{"compound": "Mo(110)-(2×1) with 0.5 ML of O in threefold hollow sites", "system": "Mo atom (bonded to 2 O and 2 Cl, and to O and Mo of the surface) of intact adsorbed MoO2Cl2, adsorbed at an areal density of 0.89/nm²", "method": "r²SCAN on r²SCAN+rVV10 geometries", "remark": "partly dissociated, with a bond stretched by over 18%", "Bader charge on Mo in the ground state [e]": 2.08, "Bader charge on core-ionised Mo, counting the hole's positive charge [e]": 1.66, "change in adsorbate Bader electron population from the ground state to the core-hole state (overestimates electron transfer)": 1.17}